First-principles data

Within transition-state theory on optB88-vdW//r2SCAN+rVV10, the reaction Ru(chd)(CO)3 → Ru(CO)3* + chd* (Ru(chd)(CO)3 = tricarbonyl(1,3-cyclohexadiene)ruthenium) at a full inhibitor layer of butanethiol (bound by BuSH → C4H9S* + ½ H2; 6.1 per nm²) on bare Cu(111) (1.48 nm² cell, gas at 10 Pa) (remark: not checked against measurements; a surface atom is drawn up, over an unknown barrier; from a constrained structure, not a true saddle; its electronic state is in doubt; the final products' energy is unknown; the top may be a constrained point on the way into the layer; with estimated vibrations) is found to have a common logarithm of the net per-site reaction rate in s⁻¹ at 150 °C, competition from other reactions ignored of -36.4, a common logarithm of the net per-site reaction rate in s⁻¹ at 250 °C, competition from other reactions ignored of -29.8 and a common logarithm of the net per-site reaction rate in s⁻¹ at 350 °C, competition from other reactions ignored of -25.2.

The reaction O-H* + MoCl5 → O-MoCl4* + HCl at a full inhibitor layer of trimethoxy(propyl)silane (bound by Si(nPr)(OMe)3 + H* → SiC5H13O2* + CH4O; 1.6 per nm²), less one molecule per cell, on amorphous Ta2O5 surface with an OH density of 4.7 nm⁻² (at a gas pressure of 10 Pa, in a 1.27 nm² simulation cell) was studied in transition-state theory on r2SCAN+rVV10 (remark: not checked against measurements; one patch of a glass that a learned potential made; the slab has a lower form; with estimated vibrations), where its common logarithm of the net per-site reaction rate in s⁻¹ at 250 °C, competition from other reactions ignored equals 4.1, its common logarithm of the net per-site reaction rate in s⁻¹ at 400 °C, competition from other reactions ignored equals 4.1 and its common logarithm of the net per-site reaction rate in s⁻¹ at 550 °C, competition from other reactions ignored equals 4.0.

Within transition-state theory on rev-vdW-DF2//r2SCAN+rVV10, the reaction Si(NCO)4 → Si(NCO)3* + NCO* at a full inhibitor layer of aniline (bound by aniline → C6H6N* + ½ H2; 2.6 per nm²) on bare Mo(110) (1.54 nm² cell, gas at 10 Pa) (remark: not checked against measurements; an unconfirmed saddle; the product can fall back, so it assumes a further step that takes 1 s; with estimated vibrations) is found to have a common logarithm of the net per-site reaction rate in s⁻¹ at 150 °C, competition from other reactions ignored of -24.7, a common logarithm of the net per-site reaction rate in s⁻¹ at 250 °C, competition from other reactions ignored of -23.8 and a common logarithm of the net per-site reaction rate in s⁻¹ at 350 °C, competition from other reactions ignored of -23.1.

The reaction N-H* + Hf(NMe2)4 → N-Hf(NMe2)3* + HNMe2 (Hf(NMe2)4 = tetrakis(dimethylamido)hafnium) at a full inhibitor layer of phenol (bound by phenol → C6H5O* + H*; 1.7 per nm²), less one molecule per cell, on a-Si3N4 with an areal density of 4.3 per nm² for NH2 and 4.3 per nm² for NH (at a gas pressure of 10 Pa, in a 1.16 nm² simulation cell) was studied in transition-state theory on rev-vdW-DF2//r2SCAN+rVV10 (remark: not checked against measurements; its edge-sharing tetrahedra may be unusually reactive; one patch of a glass that a learned potential made; the slab has a lower form; with estimated vibrations), where its common logarithm of the net per-site reaction rate in s⁻¹ at 150 °C, competition from other reactions ignored equals 0.3, its common logarithm of the net per-site reaction rate in s⁻¹ at 250 °C, competition from other reactions ignored equals -0.9 and its common logarithm of the net per-site reaction rate in s⁻¹ at 350 °C, competition from other reactions ignored equals -1.7.

The reaction LaCp3 → C15H14La* + H* (by C-H scission, on the surface's metal atoms; LaCp3 = tris(cyclopentadienyl)lanthanum) at a full inhibitor layer of butanethiol (bound by BuSH → C4H9S* + ½ H2; 5.6 per nm²) on clean TiN (100) facet (at a gas pressure of 10 Pa, in a 1.78 nm² simulation cell) was studied in transition-state theory on r2SCAN+rVV10 (remark: not checked against measurements; from a constrained structure, not a true saddle; other bonds change too; the final products' energy is unknown; the inhibitors move aside, over an unknown barrier; the reference layer relaxed to a lower form; with estimated vibrations), where its common logarithm of the net per-site reaction rate in s⁻¹ at 150 °C, competition from other reactions ignored equals -71.6, its common logarithm of the net per-site reaction rate in s⁻¹ at 250 °C, competition from other reactions ignored equals -58.1 and its common logarithm of the net per-site reaction rate in s⁻¹ at 350 °C, competition from other reactions ignored equals -49.0.

The reaction Hf(NMe2)4 → C8H23HfN4* + H* (by C-H scission; Hf(NMe2)4 = tetrakis(dimethylamido)hafnium) at a full inhibitor layer of imidazole (bound by imidazole → C3H3N2* + ½ H2; 6.1 per nm²), less one molecule per cell, on clean W(110) (at a gas pressure of 10 Pa, in a 1.48 nm² simulation cell) was studied in transition-state theory on optB88-vdW//r2SCAN+rVV10 (remark: not checked against measurements; a product has no bond to the surface, and might desorb; assumes that the H is carried off; the inhibitors move aside, over an unknown barrier; with estimated vibrations), where its common logarithm of the net per-site reaction rate in s⁻¹ at 150 °C, competition from other reactions ignored equals -15.7, its common logarithm of the net per-site reaction rate in s⁻¹ at 250 °C, competition from other reactions ignored equals -14.0 and its common logarithm of the net per-site reaction rate in s⁻¹ at 350 °C, competition from other reactions ignored equals -12.8.

Within transition-state theory on rev-vdW-DF2//r2SCAN+rVV10, the reaction HfCl4 → HfCl3* + Cl* at a full inhibitor layer of 1-hexene (bound by BuCHCH2 → C6H11* + ½ H2; 4.4 per nm²) on clean Ru(0001) (at a gas pressure of 10 Pa, in a 1.57 nm² simulation cell) (remark: not checked against measurements; from a constrained structure, not a true saddle; the inhibitors move aside, over an unknown barrier; the product can fall back, so it assumes a further step that takes 1 s; the top may be a constrained point on the way into the layer; with estimated vibrations) is found to have a common logarithm of the net per-site reaction rate in s⁻¹ at 150 °C, competition from other reactions ignored of -12.3, a common logarithm of the net per-site reaction rate in s⁻¹ at 250 °C, competition from other reactions ignored of -11.9 and a common logarithm of the net per-site reaction rate in s⁻¹ at 350 °C, competition from other reactions ignored of -12.1.

Within transition-state theory on optB88-vdW//r2SCAN+rVV10, the reaction O-H* + Mn(iPr-amd)2 → O-Mn(iPr-amd)* + HiPr-amd (Mn(iPr-amd)2 = bis(N,N'-diisopropylacetamidinato)manganese) at a full inhibitor layer of (dimethylamino)trimethylsilane (bound by SiMe3(NMe2) + H* → SiC3H9* + C2H7N; 0.7 per nm²) on amorphous SiO2 with a methylated surface, used as a model of SiOCH, having 2.8 Si-CH3 and 1.4 OH per square nanometer (at a gas pressure of 10 Pa, in a 1.45 nm² simulation cell) (remark: not checked against measurements; from a constrained structure, not a true saddle; one patch of a glass that a learned potential made; the product can fall back, so it assumes a further step that takes 1 s; the slab may have a lower form; with estimated vibrations) is found to have a common logarithm of the net per-site reaction rate in s⁻¹ at 150 °C, competition from other reactions ignored of 3.9, a common logarithm of the net per-site reaction rate in s⁻¹ at 250 °C, competition from other reactions ignored of 2.1 and a common logarithm of the net per-site reaction rate in s⁻¹ at 350 °C, competition from other reactions ignored of 1.5.

The reaction Ru(tmm)(CO)3 → Ru(tmm)(CO)2* + CO (Ru(tmm)(CO)3 = tricarbonyl(trimethylenemethane)ruthenium) at a full inhibitor layer of 3-hexyne (bound by hexyne + H* → C6H11*; 2.7 per nm²) on a-MoO3 surface (4.1 OH nm⁻²) representing the native oxide of molybdenum (at a gas pressure of 10 Pa, in a 1.46 nm² simulation cell) was studied in transition-state theory on optB88-vdW//r2SCAN+rVV10 (remark: not checked against measurements; an unconfirmed saddle; one patch of a glass that a learned potential made; with estimated vibrations), where its common logarithm of the net per-site reaction rate in s⁻¹ at 150 °C, competition from other reactions ignored equals -14.2, its common logarithm of the net per-site reaction rate in s⁻¹ at 250 °C, competition from other reactions ignored equals -11.4 and its common logarithm of the net per-site reaction rate in s⁻¹ at 350 °C, competition from other reactions ignored equals -9.5.

The reaction [C4H9S]* + HfCl4 → Cl* + [C4H9S]HfCl3 at a full inhibitor layer of butanethiol (bound by BuSH + OH* → C4H9S* + H2O; 3.8 per nm²), less one molecule per cell, on model Ru native oxide: disordered RuO2 overlayer on Ru(0001), 3.8 OH per nm² (at a gas pressure of 10 Pa, in a 1.57 nm² simulation cell) was studied in transition-state theory on optB88-vdW//r2SCAN+rVV10 (remark: not checked against measurements; from a constrained structure, not a true saddle; its electronic state is in doubt; one patch of a glass that a learned potential made; the reference layer relaxed to a lower form; the separated products may be too high; with estimated vibrations), where its common logarithm of the net per-site reaction rate in s⁻¹ at 150 °C, competition from other reactions ignored equals -16.4, its common logarithm of the net per-site reaction rate in s⁻¹ at 250 °C, competition from other reactions ignored equals -9.7 and its common logarithm of the net per-site reaction rate in s⁻¹ at 350 °C, competition from other reactions ignored equals -6.9.

The reaction [C5H14NSi]* + Ru(tmm)(CO)3 → [C5H14NSi]Ru(tmm)(CO)2* + CO (Ru(tmm)(CO)3 = tricarbonyl(trimethylenemethane)ruthenium) at a full inhibitor layer of (dimethylamino)trimethylsilane (bound by SiMe3(NMe2) → SiC5H14N* + H*; 2.7 per nm²), less one molecule per cell, on bare Si-Co-Si-terminated CoSi2(111) surface (at a gas pressure of 10 Pa, in a 1.10 nm² simulation cell) was studied in transition-state theory on optB88-vdW//r2SCAN+rVV10 (remark: not checked against measurements; from a constrained structure, not a true saddle; the final products' energy is unknown; with estimated vibrations), where its common logarithm of the net per-site reaction rate in s⁻¹ at 150 °C, competition from other reactions ignored equals -26.5, its common logarithm of the net per-site reaction rate in s⁻¹ at 250 °C, competition from other reactions ignored equals -22.0 and its common logarithm of the net per-site reaction rate in s⁻¹ at 350 °C, competition from other reactions ignored equals -19.0.

The reaction CoCp2 → Co(C5H5)* + C5H5* (CoCp2 = bis(cyclopentadienyl)cobalt) on amorphous HfO2 surface with an OH density of 6.7 nm⁻² (at a gas pressure of 10 Pa, in a 1.19 nm² simulation cell) was studied in transition-state theory on rev-vdW-DF2//r2SCAN+rVV10 (remark: this method missed its lab check on sticking probabilities; a lower path may exist; a spin crossing wasn't calculated; a structure isn't fully relaxed; its electronic state is in doubt; one patch of a glass that a learned potential made; the path was followed in a higher electronic state; the product can fall back, so it assumes a further step that takes 1 s; the saddle covers only part of the step; with estimated vibrations), where its common logarithm of the net per-site reaction rate in s⁻¹ at 150 °C, competition from other reactions ignored equals -27.0, its common logarithm of the net per-site reaction rate in s⁻¹ at 250 °C, competition from other reactions ignored equals -24.4, its common logarithm of the net per-site reaction rate in s⁻¹ at 350 °C, competition from other reactions ignored equals -22.6 and its common logarithm of the net per-site reaction rate in s⁻¹ at 450 °C, competition from other reactions ignored equals -21.3.

The reaction O-H* + Ru(EtCp)(NC4H4) → O-Ru(NC4H4)* + EtCpH (Ru(EtCp)(NC4H4) = (ethylcyclopentadienyl)(pyrrolyl)ruthenium) on hydroxylated m-ZrO2(-111) surface (4.5 bridging OH/nm²) (at a gas pressure of 10 Pa, in a 1.33 nm² simulation cell) was studied in transition-state theory on rev-vdW-DF2//r2SCAN+rVV10 (remark: this method missed its lab check on sticking probabilities; a higher saddle may lie on the way; an upper limit), where its common logarithm of the net per-site reaction rate in s⁻¹ at 150 °C, competition from other reactions ignored equals -10.0, its common logarithm of the net per-site reaction rate in s⁻¹ at 250 °C, competition from other reactions ignored equals -6.5, its common logarithm of the net per-site reaction rate in s⁻¹ at 350 °C, competition from other reactions ignored equals -5.3 and its common logarithm of the net per-site reaction rate in s⁻¹ at 450 °C, competition from other reactions ignored equals -4.6.

The reaction C5H7O2* + H2O → Hacac + OH* at a full inhibitor layer of acetylacetone (enol) (bound by Hacac + OH* → C5H7O2* + H2O; 3.6 per nm²) on amorphous Al2O3 with 7.2 OH per nm² (1.11 nm² cell, gas at 10 Pa) was studied in transition-state theory on HSE06-D3(BJ)//r2SCAN+rVV10 (remark: r2SCAN+rVV10 missed its lab check on layers' densities and losses; one patch of a glass that a learned potential made; the loss may only thin the layer; the slab has a lower form; the top comes before the co-reactant splits), where its common logarithm of the net per-site reaction rate in s⁻¹ at 150 °C, competition from other reactions ignored equals -5.8, its common logarithm of the net per-site reaction rate in s⁻¹ at 250 °C, competition from other reactions ignored equals -4.4, its common logarithm of the net per-site reaction rate in s⁻¹ at 350 °C, competition from other reactions ignored equals -3.4 and its common logarithm of the net per-site reaction rate in s⁻¹ at 450 °C, competition from other reactions ignored equals -2.7.

The reaction O-H* + Ru(PhEt)(Et-chd) → O-Ru(Et-chd)(PhEt·H)* (Ru(PhEt)(Et-chd) = (1-ethyl-1,4-cyclohexadiene)(ethylbenzene)ruthenium) on model native oxide of W: a-WO3, 4.1 OH nm⁻² (at a gas pressure of 10 Pa, in a 1.46 nm² simulation cell) was studied in transition-state theory on optB88-vdW//r2SCAN+rVV10 (remark: r2SCAN+rVV10 missed its lab check on sticking probabilities; a lower path may exist; an electron probably moves on adsorption; crowded by its periodic images; one patch of a glass that a learned potential made; the adsorbed molecule is an ion; the path runs on past a lower product; the product can fall back, so it assumes a further step that takes 1 s; with estimated vibrations), where its common logarithm of the net per-site reaction rate in s⁻¹ at 150 °C, competition from other reactions ignored equals -4.7, its common logarithm of the net per-site reaction rate in s⁻¹ at 250 °C, competition from other reactions ignored equals -3.9, its common logarithm of the net per-site reaction rate in s⁻¹ at 350 °C, competition from other reactions ignored equals -3.7 and its common logarithm of the net per-site reaction rate in s⁻¹ at 450 °C, competition from other reactions ignored equals -5.0.

Within transition-state theory on r2SCAN+rVV10, the reaction [C6H5N]H* + Hf(NMe2)4 → [C6H5N]Hf(NMe2)3* + HNMe2 (Hf(NMe2)4 = tetrakis(dimethylamido)hafnium) at a full inhibitor layer of aniline (bound by aniline → C6H6N* + ½ H2; 3.9 per nm²) on bare TaN(100) (cubic, distorted) (at a gas pressure of 10 Pa, in a 1.54 nm² simulation cell) (remark: not checked against measurements; from a constrained structure, not a true saddle; its electronic state is in doubt; the final products' energy is unknown; the ideal slab's distortion is peculiar to this cell; with estimated vibrations) is found to have a common logarithm of the net per-site reaction rate in s⁻¹ at 150 °C, competition from other reactions ignored of -51.5, a common logarithm of the net per-site reaction rate in s⁻¹ at 250 °C, competition from other reactions ignored of -43.4 and a common logarithm of the net per-site reaction rate in s⁻¹ at 350 °C, competition from other reactions ignored of -37.8.

Within transition-state theory on HSE06-D3(BJ)//r2SCAN+rVV10, the reaction O-[C6H11]* + Ru(EtCp)2 → O-Ru(EtCp)* + [C6H11]EtCp (Ru(EtCp)2 = bis(ethylcyclopentadienyl)ruthenium) at a full inhibitor layer of 3-hexyne (bound by hexyne + H* → C6H11*; 2.8 per nm²) on wurtzite-structure (B4) CoO(0001) with 5.7 bridging OH per nm², standing in for the native oxide of cobalt (at a gas pressure of 10 Pa, in a 1.40 nm² simulation cell) (remark: not checked against measurements; from a constrained structure, not a true saddle; the final products' energy is unknown; with estimated vibrations) is found to have a common logarithm of the net per-site reaction rate in s⁻¹ at 150 °C, competition from other reactions ignored of -76.0, a common logarithm of the net per-site reaction rate in s⁻¹ at 250 °C, competition from other reactions ignored of -61.7 and a common logarithm of the net per-site reaction rate in s⁻¹ at 350 °C, competition from other reactions ignored of -52.0.

Within transition-state theory on rev-vdW-DF2//r2SCAN+rVV10, the reaction Hf(NMe2)4 → C8H23HfN4* + H* (by C-H scission; Hf(NMe2)4 = tetrakis(dimethylamido)hafnium) on bare Rh(111) (0.99 nm² cell, gas at 10 Pa) (remark: this method missed its lab check on sticking probabilities; assumes that the H is carried off; crowded by its periodic images; its electronic state is in doubt; r2SCAN+rVV10's magnetism here may be an artefact) is found to have a common logarithm of the net per-site reaction rate in s⁻¹ at 150 °C, competition from other reactions ignored of 4.1, a common logarithm of the net per-site reaction rate in s⁻¹ at 250 °C, competition from other reactions ignored of 4.1, a common logarithm of the net per-site reaction rate in s⁻¹ at 350 °C, competition from other reactions ignored of 4.0 and a common logarithm of the net per-site reaction rate in s⁻¹ at 450 °C, competition from other reactions ignored of 4.0.

Within transition-state theory on ωB97M-V//r2SCAN+rVV10, the reaction O-[C3H9Si]* + Ru(EtCp)2 → O-Ru(EtCp)* + [C3H9Si]EtCp (Ru(EtCp)2 = bis(ethylcyclopentadienyl)ruthenium) at a full inhibitor layer of (dimethylamino)trimethylsilane (bound by SiMe3(NMe2) + H* → SiC3H9* + C2H7N; 3.3 per nm²) on Si0.5Ge0.5(100), with OH on each dimer's Si and H on its Ge, on alternate sides of the row (1.22 nm² cell, gas at 10 Pa) (remark: not checked against measurements; from a constrained structure, not a true saddle; one random arrangement of the alloy; the final products' energy is unknown; with estimated vibrations) is found to have a common logarithm of the net per-site reaction rate in s⁻¹ at 150 °C, competition from other reactions ignored of -76.7, a common logarithm of the net per-site reaction rate in s⁻¹ at 250 °C, competition from other reactions ignored of -62.2 and a common logarithm of the net per-site reaction rate in s⁻¹ at 350 °C, competition from other reactions ignored of -52.3.

Within transition-state theory on r2SCAN+rVV10, the reaction O-H* + Ru(EtCp)2 → O-Ru(EtCp)* + EtCpH (Ru(EtCp)2 = bis(ethylcyclopentadienyl)ruthenium) at a full inhibitor layer of aniline (bound by aniline + OH* → C6H6N* + H2O; 4.3 per nm²) on amorphous InGaZnO4 with 6.9 OH per nm² (1.16 nm² cell, gas at 10 Pa) (remark: not checked against measurements; a higher saddle may lie on the way; one patch of a glass that a learned potential made; the slab has a lower form; with estimated vibrations) is found to have a common logarithm of the net per-site reaction rate in s⁻¹ at 150 °C, competition from other reactions ignored of -39.6, a common logarithm of the net per-site reaction rate in s⁻¹ at 250 °C, competition from other reactions ignored of -32.3 and a common logarithm of the net per-site reaction rate in s⁻¹ at 350 °C, competition from other reactions ignored of -27.4.

The reaction [C4H9O3P]H* + MoO2Cl2 → [C4H9O3P]MoOCl2(OH)* at a full inhibitor layer of butylphosphonic acid (bound by BuPO3H2 → PC4H10O3* + ½ H2; 5.4 per nm²) on clean Co(0001) (at a gas pressure of 10 Pa, in a 1.47 nm² simulation cell) was studied in transition-state theory on r2SCAN+rVV10 (remark: not checked against measurements; a higher saddle may lie on the way; an unconfirmed saddle; the product can fall back, so it assumes a further step that takes 1 s; with estimated vibrations), where its common logarithm of the net per-site reaction rate in s⁻¹ at 250 °C, competition from other reactions ignored equals -26.9, its common logarithm of the net per-site reaction rate in s⁻¹ at 400 °C, competition from other reactions ignored equals -23.9 and its common logarithm of the net per-site reaction rate in s⁻¹ at 550 °C, competition from other reactions ignored equals -21.9.

The reaction MoO2Br* + H2 → MoHOBr(OH)* on NH2/NH3-terminated AlN(0001) (75%/25% of top-layer Al sites) after N-H* + MoO2Br2 → N-MoO2Br* + HBr (at a gas pressure of 10 Pa, in a 1.00 nm² simulation cell) was studied in transition-state theory on ωB97M-V//r2SCAN+rVV10 (remark: not checked against measurements; the adsorbed and transition states count from slightly different forms of the surface; the polar slab has an unscreened field; the precursor's own reaction is doubtful; the product can fall back, so it assumes a further step that takes 1 s; the reference surface relaxed to a lower form; with estimated vibrations), where its common logarithm of the net per-site reaction rate in s⁻¹ at 150 °C, competition from other reactions ignored equals -17.3, its common logarithm of the net per-site reaction rate in s⁻¹ at 250 °C, competition from other reactions ignored equals -15.9, its common logarithm of the net per-site reaction rate in s⁻¹ at 350 °C, competition from other reactions ignored equals -15.0 and its common logarithm of the net per-site reaction rate in s⁻¹ at 450 °C, competition from other reactions ignored equals -14.3.